Computed values

PBEsol gives a single Ir adatom on W(211) a distance to the nearest W atom (at its lowest site) of 2.45 Å, a height above the clean surface's outermost atom (at its lowest site) of 1.10 Å, a Bader charge (at its lowest site) of -0.92 e and a magnitude of its Hirshfeld spin moment (at its lowest site) of 0.00 μB.